| compound | symmetry | case | theory | remark | mean carrier speed at the Fermi energy [10⁵ m/s] |
|---|---|---|---|---|---|
| AgZn₃ | I4/mmm, tetragonal | in the PdZn₃ lattice | N12 | doubtful | 11.19 |
| MgVPd2 | P4/mmm | - | HSE06 | doubtful | 4.917 |
| InSn₃ | I4/mmm, tetragonal | - | rev-vdW-DF2 | - | 11.71 |
| Nb₂CrCu | Fm3̄m, cubic | - | r²SCAN+rVV10 | doubtful | 3.464 |